Simulation summary

gaseous InMe2(OCH2CF3), name: dimethyl(2,2,2-trifluoroethoxo)indium / binary-encounter-Bethe (BEB) theory on Hartree-Fock orbitals with an ωB97M-V threshold (remark: this method missed its lab check) / maximum of the total ionization cross section σ_ion(E) for electron collisions: 17.2 Å²
the reaction SiH(CH3)3* → Si(CH3)3* + H* on Mo(110) precovered with 5.3 I per nm², 1.12 nm² cell / optB88-vdW//rev-vdW-DF2 (remark: the same calculation in rev-vdW-DF2 missed its lab check on clean surfaces' barriers) / energy barrier for the surface reaction from the adsorbed initial state: 0.76 eV
dimerized Si(100)-(2×1) slab with one Si–OH and one Si–H bond per dimer (all Si–OH on the same side of the row), band of the rock of CH3 bonded to C (mixed with the C-C stretch of CH3 bonded to C; N-C stretch of CH2 bonded to C and N; the 2nd highest in wavenumber of 3 such; one mode per cell) at the reacting site after the step O-H* + Hf(NEtMe)4 → O-Hf(NEtMe)3* + HNEtMe, cell covering 1.2 square nanometres / GGA-PBEsol (remark: not checked against measurements; the product may have lower forms; rough, from few k-points) / IR intensity per cell summed over both in-plane directions: 10 km/mol
Si vacancy near the SiO2/Si(111) interface, 4.0 Å into the Si from interface 1, Si coordination 4 / TASK (remark: one site in one model; a nearby site is lower; a lower state of another sort isn't counted; the same calculation in HSE06 missed its lab check) / effective correlation energy U_eff at charge state +1: 0.17 eV / effective correlation energy U_eff at charge state 0: 1.02 eV / effective correlation energy U_eff at charge state -1: 0.24 eV
4H-SiC, Be atom occupying a C lattice site (BeC), 4H, charge +1, spin 3/2, on the quasi-cubic C site, C3v symmetry / r²SCAN on HSE06 geometries (remark: this charge is never the stable one) / total net spin on beryllium atoms: 0.96 electrons / total net spin on carbon atoms: 1.00 electrons / total net spin on silicon atoms: 1.04 electrons
Hf (space group #194), vacancy-mediated migration of Be, substitutional on the Hf site, paired with V_Hf / PBEsol on r²SCAN geometries (remark: not checked against measurements) / migration barrier within the (001) plane: 0.87 eV / upper-bound activation energy for migration in three dimensions: 0.99 eV / maximum saddle-point energy of the dopant-moving jumps, with the lowest dopant–vacancy pair as zero: 0.87 eV / E_b(solute–vacancy), with E_b > 0 for attraction: -0.02 eV
F⁻ + TaF3(NCO)⁺ ion-pair channel of gas-phase TaF4(NCO) under electron impact / CCSD(T)//ωB97X-D3(BJ) (remark: not checked against measurements) / thermodynamic threshold (T = 0 K): 9.77 eV
amorphous ZnSnO3, reaction Sn-O + H2 → Sn-H + H-O of one molecule with one Sn-O bond, at the bond with the lowest transition state found / PBE0-D3(BJ) on r²SCAN+rVV10 geometries (remark: barely checked against measurements; a learned potential made the glass; probably about 0.2 eV too low, to judge by coupled cluster on molecules; the search is unsure in glasses with a metal; reducing the cations instead may be far more favourable; the molecule may have easier ways to react; the attacked bond doesn't fully break; a higher saddle may lie on the way) / activation energy E_a from the lowest-energy pre-reaction state at the bond: 0.57 eV
bare α-Al2O3(1-102), ordered monolayer of the carboxylic acid C7H6O2 (R-COOH → RCOO* + H*, R = phenyl, H* on a surface anion), 2.74 molecules per nm², 2 per cell / rev-vdW-DF2 (remark: this kind of calculation missed its lab check; such tilts were far too large) / mean θ_tilt (tail axis to surface normal): 51 deg
a-In-Ga-O (cation ratio In:Ga = 2:1), O atom (bonded to 4 In; 3.06 Å from the defect) at interstitial H (charge -1; as a hydroxyl; nearest metals In at 2.6 Å, In at 2.6 Å, In at 2.8 Å, In at 2.9 Å and In at 3.3 Å) / HSE06 on r²SCAN geometries (remark: such values missed their lab check; a learned potential made the glass; metals trap two of the electrons, and in HSE06 such forms are almost never as stable as charge +1; the sign means little, as η is near 1) / ¹⁷O NMR quadrupolar coupling parameter C_Q: 2.88 MHz
amorphous indium gallium zinc oxide with an atomic ratio of In:Ga:Zn = 2:1:3, O atom (bonded to 1 In and 2 Ga; 3.34 Å from the defect) at an O vacancy holding one H (charge -1; as H on metal; the missing O was bonded to 3 In; nearest metals In at 2.1 Å, In at 2.6 Å, In at 2.6 Å, Ga at 2.6 Å and Ga at 3.1 Å) / LAK on r²SCAN geometries (remark: such values missed their lab check; a learned potential made the glass; the structure isn't a minimum in HSE06; it may ionize in a larger cell; metals trap two of the electrons, and in HSE06 such forms are almost never as stable as charge +1) / ¹⁷O NMR quadrupolar coupling parameter C_Q: 3.72 MHz
gaseous MoCl3(NCMe), name: (acetonitrile)trichloromolybdenum / ωB97M-V//ωB97X-D3(BJ) / energy of the relaxed, rearranged anion relative to the anion at the neutral geometry: -1.15 eV
vacant O site with 2 of the surrounding O atoms replaced by 2 N near the SiO2/InGaZnO4 interface (both amorphous, model 2), 0.5 Å into the a-InGaZnO4 from interface 2 / HSE (remark: one site in one model; involves a charge at which two N have bonded as N2 or its anion; the defect moves or rebonds away from this site; an unsure charge correction; this method missed its lab check) / E_t − E_v (+6/+5), a-InGaZnO4: 1.33 eV
Al3Ru2 (space group #139), Ar trapped at a vacancy of Ru / PBEsol on rescaled r²SCAN geometries (remark: not checked against measurements; the small cell strains the interstitial, raising its energy) / common logarithm of the vacancy content per matrix atom that puts half of the Ar in Ar–vacancy complexes at 100 °C: -67.0 / common logarithm of the vacancy content per matrix atom that puts half of the Ar in Ar–vacancy complexes at 400 °C: -37.5 / common logarithm of the vacancy content per matrix atom that puts half of the Ar in Ar–vacancy complexes at 800 °C: -23.9
a-In-Zn-O (cation ratio In:Zn = 1:5), In atom (bonded to 5 O; 3.69 Å from the defect) at an O vacancy holding one H (charge +1; as H on metal; the missing O was bonded to 4 Zn; nearest metals Zn at 1.9 Å, Zn at 2.0 Å, Zn at 2.1 Å, Zn at 2.1 Å and Zn at 3.5 Å) / r²SCAN (remark: such values missed their lab check, which had only other elements; a learned potential made the glass) / nuclear quadrupole interaction constant C_Q(¹¹⁵In): 237 MHz / EFG asymmetry parameter η: 0.63
nitrogen vacancy with an added fluorine atom near the interface of Al2SiO5 deposited on GaN(0001), depth 0.8 Å in the GaN, N-polar (000-1) face against Al2SiO5, interface 2 / r²SCAN (remark: one site in one model; includes a wider rearrangement of the stack; not checked against measurements) / detachment energy of fluorine as a free atom, with the charge state staying at +2: 6.41 eV / detachment energy of fluorine as a free atom, with the charge state staying at +1: 3.65 eV / energy released on binding a free F atom when E_F lies at the top of the GaN valence band: 6.22 eV / binding energy with respect to free atomic fluorine for a mid-gap Fermi level in GaN (positive means favourable): 5.39 eV
WSi2 (space group #139), W on Si's site paired with one Si vacancy / r²SCAN (remark: not checked against measurements; a lower path may exist; uses lower magnetic states in which it wasn't relaxed) / activation volume of migration along the c axis: 4.6 Å^3 / Vineyard attempt frequency along c: 30 THz / absolute value of the imaginary vibrational frequency at the transition state for the jump along the c axis: 2.6 THz
pyridine adsorbed on α-cristobalite SiO2(101) with 4.9 NH2 per nm², adsorbed as the whole molecule, 0.61 per square nanometre / RPBE-D3//r²SCAN+rVV10 (remark: not checked against measurements; the surface is metastable, as it has a lower form) / E_ads (negative for stable adsorption): -0.55 eV
F_O defect in a-In-Ga-O (In/Ga = 1/2), O site coordinated by two Ga (1.85, 2.21 Å) and two In (2.12, 2.19 Å) in the pristine host / HSE (remark: a learned potential made the glass; not checked against measurements; one site in one model) / Fermi level, counted upwards from the conduction band minimum, at which the ion takes two electrons and parts into a neutral O vacancy and a distant ion (charge +1): 0.30 eV
Mo atom inserted into amorphous Ga2O3, +3 charge state, Fermi level at the middle of the gap, averaged over supercells using the most stable site in each / r²SCAN+rVV10 on r²SCAN geometries (remark: not checked against measurements; a learned potential made the glass; charge or spin leaves the guest in some cells) / solution energy with respect to elemental bulk Mo: -2.81 eV
bare Ge(100) in the p(2×2) buckled-dimer reconstruction, C atom (bonded to 3 F and C; one of 2 alike) of intact adsorbed hexafluoroacetylacetone (enol), surface coverage 0.78 nm⁻² / r²SCAN on r²SCAN+rVV10 geometries / ground-state partial charge on C from Bader analysis: 1.82 e / range (max − min) of C 1s shifts over like atoms in the initial-state approximation: 0.15 eV
zinc-blende SiGe (space group #216), Ni atom occupying a Si lattice site (NiSi), an ordered alloy, charge -1, spin 1/2, about Cs symmetry, nucleus: Si with 4 Ge at 2.40 to 2.43 Å, 3.71 Å from the atom with the most spin, mean of 2 alike / PBEsol on HSE06 geometries (remark: not the lowest state that a search found; not HSE06's ground state; the isotropic part lacks core polarization) / ²⁹Si Fermi contact term: -15.1 MHz / ²⁹Si dipolar hyperfine coupling T (A∥ = a_iso + 2T): -2.04 MHz
amorphous Si3N4 functionalized with NH2 (4.3/nm²) and NH (4.3/nm²), etch step (*N)2(*NH)SiF + H2O(g) → (*N)2SiF(OH)···*NH2 (H2O adding across the Si-N back bond (to *NH)), Si site, starting neighbours F 1.61 Å, N 1.70 Å, N 1.78 Å, N 1.82 Å, 1.16 nm² surface cell / r²SCAN+rVV10 (remark: one patch of a glass that a learned potential made; one site of one small amorphous model; the surface is metastable, as it has a lower form) / zero-point vibrational energy (ZPVE) correction to the barrier height from the adsorbed state: -0.10 eV / ZPE(TS) − ZPE(separated reactants): 0.02 eV / zero-point energy term in the adsorption energy of the pre-reaction complex: 0.11 eV
the reaction CH2CH* → C2H2* + H* on Al-terminated NiAl(100) / harmonic transition-state theory on r²SCAN+rVV10//rev-vdW-DF2 (remark: the same calculation in rev-vdW-DF2 missed its lab check on barriers) / log10(k_1/s⁻¹), forward step, T = 200 °C: 7.5 / log10(k_1/s⁻¹), forward step, T = 300 °C: 8.5 / log10(k_1/s⁻¹), forward step, T = 400 °C: 9.1 / lg(k_rev/s⁻¹) at 300 °C, site-normalised, unit coverages: 5.9
amorphous indium gallium zinc oxide with an atomic ratio of In:Ga:Zn = 3:2:1, O atom (neighbours Ga at 1.93 Å (which has 4 O), In at 2.18 Å (6 O), In at 2.26 Å (4 O), In at 2.27 Å (6 O); 2.56 Å from the defect) at an O vacancy (charge 0; the missing O was bonded to 2 In and 1 Ga; nearest metals In at 1.5 Å, In at 1.8 Å, Ga at 2.2 Å, In at 3.6 Å and Ga at 3.7 Å) / LAK ΔSCF on r²SCAN geometries (remark: not checked against measurements; a learned potential made the glass; the structure isn't a minimum in HSE06) / core-electron binding energy shift ΔCEBE of O 1s from the O mean in the defect-free film: -0.27 eV
polar o-HfO2 with 6.25% of the cations replaced by Nd and 1.56% of the O sites left vacant as compensation, (001) layer under equibiaxial strain of 0%, one Hf30Nd2O63 special quasi-random cell, domain-wall-free switching with interchange of spacer and polar sublayers / GGA-PBEsol (remark: the same calculation in r2SCAN+rVV10 missed its lab check; real films switch at far lower fields) / E_c (intrinsic, max. path slope, forward): 16.2 MV/cm / theoretical intrinsic coercivity from the steepest slope of the polarization-reversal path, backward: 9.8 MV/cm
bixbyite In2O3 (space group Ia-3), Si on In's site next to Zn on In's site, charge +1, spin 1/2, on the In site with 6 O at a mean 2.19 Å and the In site with 6 O at a mean 2.19 Å, about C1 symmetry, nucleus: O with 1 Si at 1.65 Å and 1 In at 2.33 Å, 2.23 Å from the atom with the most spin / PBEsol on HSE06 geometries (remark: a lower, rearranged state exists) / ¹⁷O isotropic hyperfine coupling constant: -30.0 MHz / A_dip(¹⁷O) (A∥ = A_iso + 2A_dip): -63.2 MHz / ¹⁷O C_Q: 6.48 MHz / local spin population from Voronoi analysis: 0.400 electrons
one C atom on free-standing monolayer h-BN with a four-atom hole (one N and its three neighbours) whose 6 rim atoms each carry one H / rev-vdW-DF2 on r²SCAN+rVV10 geometries (remark: barely checked against measurements; a lower state that displaces an atom of the sheet isn't counted) / E_ads at the preferred site (vs. isolated atom, > 0 if bound): 3.34 eV / deepest-site energy with respect to the adsorbed atom on the undefected layer: -2.19 eV
the reaction NiCp(NO)(g) + 5/2 N2H4(g) → Ni(s) + 5 HCN(g) + 5 H2(g) + NO(g) / ωB97M-V with measured sublimation enthalpies (remark: this method missed its lab check) / enthalpy change of the reaction at 298 K: 3.11 eV
amorphous Al2O3 on amorphous SiO2, O atom (bonded to 1 H at 1.01 Å and 2 Al at 1.75 to 1.85 Å; bonded to the added H; 2.3 Å into the amorphous Al2O3 from the interface) at an O vacancy with added 2 H (charge +4; 2.0 Å into the amorphous Al2O3 from the interface) in a stack / HSE06 ΔSCF (remark: atoms' shifts narrowly missed their lab check; one small model of the interface; includes a wider rearrangement of the stack; an unsure alignment; atoms move off their sites; the passivant doesn't stay bonded at the defect) / O 1s binding energy shift relative to the average inside the defect-free amorphous Al2O3: 3.43 eV
Si3H8(ad) → SiH3SiH2SiH2(ad) + H(ad) on Co/Si-terminated CoSi(100) precovered with PF3 at 4.3 × 10¹⁴ cm⁻², 1.17 nm² of surface per periodic cell / harmonic transition-state theory on rev-vdW-DF2 (remark: this method missed its lab check on clean surfaces' barriers; an adsorbed state may be short-lived) / lg(k_rev/s⁻¹) at 300 °C, site-normalised, unit coverages: 12.1
perovskite-type BaZrO3 co-doped on the Zr sublattice with 1 Zn and 2 Ta per 8 formula units, lowest-energy configuration in the search, zero-stress geometry, symmetry P4/mmm / r²SCAN+rVV10 (remark: not checked against measurements; its symmetry isn't settled) / average Zr bond length: 2.092 Å / d_min of Zr bonds: 2.044 Å / effective number of nearest neighbors around Zr: 6 / Δr_max(Zr) from the ideal site: 0.00 Å / Δr_max(O) from the ideal site: 0.13 Å